Computed values

## K2BaSnI6 (No. 146)
r2SCAN+D3(BJ)+SOC results
calculated bandgap energy: 2.97 eV

## LaAu2AgZn2 (P-3m1), on the lattice of SrAu2AgZn2
HSEsol results
calculated bandgap energy: 0.00 eV

## Ga2B4As3Sb3 (No. 156), ε_biax = +1% in the (0001) plane
M08-SO results
calculated bandgap energy: 3.01 eV

## Cs2S (No. 225)
HSE results
calculated bandgap energy: 2.87 eV